Simulation summary

Within ωB97M-V//r²SCAN+rVV10, trichloro(cyclopentadienyl)hafnium adsorbed on a full inhibitor layer of bis(dimethylamino)dimethylsilane (bound by SiMe2(NMe2)2 + H* → SiC4H12N* + C2H7N; 2.1 per nm²) on amorphous SiO2 with 4.1 OH per nm² (1.45 nm² cell) (remark: not checked against measurements; one patch of a glass that a learned potential made; the slab has a lower form) is found to have an energy change on adsorption of the intact molecule (negative if bound) of -0.87 eV.